| Formula | Symmetry | Theory | Formation energy [eV per atom] |
|---|---|---|---|
| V4GeSiN2 | P-6m2 | r2SCAN | -0.82 |
| hexagonal LaRhAs | P-6m2, No. 187 | r2SCAN | -1.25 |
| tetragonal LaBi2O4Te | P4/mmm, No. 123 | r2SCAN | -1.87 |
| monoclinic PtCu3Zn6 | P21/m, No. 11 | r2SCAN | -0.19 |
| Ti2GaB2 | Cmmm | r2SCAN | -0.81 |
| orthorhombic magnesium tetraborate | Cmcm, No. 63 | r2SCAN | -2.67 |
| BaGa2Al | Pnma | r2SCAN | -0.46 |
| NbRhCuGa | F-43m | r2SCAN | -0.38 |
| trigonal Ba3LaHf2O9 | P-3m1, No. 164 | r2SCAN | -3.33 |
| tetragonal Ca5Zn3 | P4/mmm, No. 123 | r2SCAN | -0.19 |
| hexagonal Y3Mg3RhCuAl | P-6, No. 174 | r2SCAN | -0.41 |
| orthorhombic K2LiVAs2 | Ibam, No. 72 | r²SCAN+rVV10 | -0.68 |
| Ra2ReF8 | C2/m | r2SCAN | -3.31 |
| PbZrCl6 | C2/m | r²SCAN+rVV10 | -1.87 |
| tetragonal NbV5Sn2 | P-4m2, No. 115 | r2SCAN | -0.12 |
| orthorhombic C9H12N4S2 | Fdd2, No. 43 | r²SCAN+rVV10 | -0.05 |